Simulation summary

formula; space group; system; functional; remark; A_iso(¹⁷⁷Hf) [MHz]; ¹⁷⁷Hf dipolar HFC A_dip (A∥ = A_iso + 2A_dip) [MHz]
o-hafnia; No. 29; La-Mg pair (La_Hf–Mg_Hf), charge 0, spin 1/2, about C1 symmetry, nucleus: Hf with 7 O at 2.02 to 2.25 Å, 4.59 Å from the atom with the most spin; HSE06; "the electron may be partly the host's own; the isotropic part lacks core polarization"; 4.73; 1.32
zircon-type hafnium silicate; -; N-P pair (N_O–P_Si), charge +1, spin 1/2, about Cs symmetry, nucleus: Hf with 7 O at 2.07 to 2.29 Å and 1 N at 2.24 Å, 2.24 Å from the atom with the most spin; r²SCAN on HSE06 geometries; the isotropic part lacks core polarization; -20.6; -1.23
ordered Hf₀.₅Zr₀.₅O₂; No. 7; F-W pair (F_O–W_Hf), polar orthorhombic phase, Hf and Zr in alternate (001) planes, charge 0, spin 3/2, on the O site with 2 Hf and 1 Zr at a mean 2.11 Å, about C1 symmetry, nucleus: Hf with 7 O at 2.04 to 2.23 Å, 3.33 Å from the atom with the most spin; DD-PBE0 on HSE06 geometries; "hardly checked against measurements for such a metal; the isotropic part lacks core polarization"; 5.48; 0.23